Computed values

(10-10) hexagonal Re1 Si1 Ti1 surface (space group #189), 7.8 Å thick layer; r2SCAN (remark: doubtful: it includes the strain energy of another functional's geometry); surface energy: 2.9 J/m2
SnGeSiN4 (space group P21/m); PBE (remark: doubtful); formation energy: -0.2 eV per atom
rhombohedral Au2 Mg1 Pb1 Sn2 (space group #160); PBEsol; volume: 24 Å3/atom
hexagonal Nb1 Ti5 (space group #191); r2SCAN; a-axis lattice constant: 4.614 angstrom; c-axis length: 5.617 angstrom
rhombohedral ordered Zn0.75Cd0.25Cl2 (space group #166), two-dimensional (2D) nanosheet, 1-layer slab; HSE06@PBE; EA: 3.0 eV
WMoGe2Si2 (space group P4mm), neutral W vacancy, 24-atom cell, from the pure elements; PBEsol; defect formation energy: 2.8 eV
(010) orthorhombic Co1 Fe3 Ni1 Pd1 surface (space group #38), 7.1 Å thick layer; r2SCAN+rVV10; work function φ: 4.7 eV
tetragonal La1 Pd2 Sb2 (space group #129), lithium dopant on a palladium site (4-fold site), 25% Li doping; LDA (remark: doubtful: the average over energy may be far from the value at the Fermi level itself, and can even change the other way); electronic density of states near the Fermi level (within about 0.4 eV): 0.385 states/eV per atom
quartz (silica) (space group #154), neutral interstitial oxygen, cell size N_atoms = 27; LDA; maximum atomic displacement in the host lattice: 0.891 angstrom
(11-20) trigonal C1 Ge3 surface (space group #156), 7.1 Å thick layer; LDA; work function φ: 4.6 eV
(001) monoclinic Ru2 Y5 surface (space group #15), 7.1 Å thick layer; PBEsol; electronic density of states near the Fermi level (within about 0.2 eV): 0.846 states/eV per atom
(101) phi-AgIn2 surface, 13.4 Å thick layer; PBEsol (remark: doubtful); electronic density of states near the Fermi level (within about 0.2 eV): 0.426 states/eV per atom
(100) orthorhombic Au1 Co1 Si2 surface (space group #31), 3.5 Å thick layer; SevenNet-l3i5 (machine-learned potential); surface energy: 1.0 J/m2
CsLiTeO4 (space group I-4), (100) surface, 12.1 Å film; SevenNet-0+D3(BJ) (machine-learned potential); surface energy: 0.4 J/m2
zinc-blende Si0.5Ge0.5 (space group #216); revPBE; longitudinal sound velocity vl (polycrystalline): 6.439 km s⁻¹; polycrystalline shear wave velocity: 3.975 km s⁻¹; Debye temperature from elastic constants: 460.3 K
1T-platinum ditelluride, bismuth dopant on a tellurium site, 1/18 substitution; PBE (remark: doubtful: the average over energy may be far from the value at the Fermi level itself, and can even change the other way); electronic density of states near the Fermi level (within about 0.4 eV): 0.356 states/eV per atom
monoclinic Bi2 Sb2 Se3 Te3 (space group #6), two-dimensional (2D) nanosheet, 2L; HSE06@PBE (remark: doubtful); IP: 4.8 eV
(111) L12 Fe3Ni surface, 6.0 Å thick layer; EAM (force field); surface energy: 1.4 J/m2
KNbO3 (space group Amm2), W substituting for Nb, under -1% of biaxial strain in the (100) plane, 25% W; PBEsol; a-axis lattice constant: 3.968 angstrom; unit-cell edge length b: 5.625 angstrom; c-axis length: 5.641 angstrom; average distance from the impurity site to the 6 nearest atoms: 1.947 angstrom; relative variation of the volume per atom: -0.363 %
3R-tungsten disulfide, two-dimensional (2D) nanosheet, 3L; HSE06@PBE (remark: doubtful); EA: 3.6 eV
monoclinic ordered TiSi0.5Ge1.5 (space group #5); LDA; volume: 15 Å3/atom
monoclinic Al1 Se4 V1 (space group #10); PBE+D3(BJ); formation energy: -0.6 eV per atom
(11-20) rhombohedral Al3 As1 Ga1 P3 surface (space group #160), 9.7 Å thick layer; HSE06; EA: 4.4 eV
(11-20) CuPt-ordered In0.5Ga0.5As surface, 6.2 Å thick layer; PBEsol; surface energy: 0.6 J/m2